Q: What does r²SCAN+rVV10 give for β-BrNZr?
A: The ρ_calc is 5.47 g cm⁻³, the formation energy with respect to competing phases is -189 meV/atom and the cohesive energy of the solid is 6.03 eV/atom.

Q: What does r²SCAN+D4 give for orthorhombic Ge₂SSe [Pmc2₁]?
A: The average volume per atom is 22.6 Å³ per atom.